| formula | system | functional | molecular dipole moment [D] |
|---|---|---|---|
| gaseous ScCp2(SH) | name: bis(cyclopentadienyl)(sulfanyl)scandium | ωB97M-V without VV10//ωB97X-D3(BJ) | 3.29 |
| gaseous Re(CH3O)Cl4 | - | ωB97X-D3(BJ) | 3.01 |